Computed values

At the vdW-DF level, MoSnS4 [P2/m, No. 10] shows a density of states within about 0.2 eV of the Fermi level of 0.363 states/eV per atom.